Simulation summary

At the r²SCAN+rVV10 level, the reaction W-O + HF → W-F + H-O of one molecule with one W-O bond in WO3 (amorphous) (at one 1.69 Å bond picked as typical, with the attacked W bonded to 6 O, and the leaving O to 1 W, with the molecule beside it, before it reacts) (remark: a learned potential made the glass; its cells are open ones, with large voids) shows a Bader charge of the attacked W of 2.99 e, a Bader charge of the leaving O of -0.87 e, a Bader charge of the molecule's F of -0.78 e and a Bader charge of the transferred H of 0.76 e.